| Compound | Space group | Case | Theory | Result |
|---|---|---|---|---|
| RuPtCuAl6 | P4mm | - | BEEF-vdW | electronic DOS in a window of about ±0.4 eV centered on the Fermi energy 0.406 states/eV per atom |
| V4AlS8 | F-43m | Se substituting for S (4-fold site), 1 in 16 | r²SCAN | electronic DOS in a window of about ±0.4 eV centered on the Fermi energy 0.300 states/eV per atom; spin polarisation in the vicinity of the Fermi level -35.90 %; total spin magnetic moment of the cell 10 Bohr magnetons; max. atomic spin moment m_s 1.344 Bohr magnetons |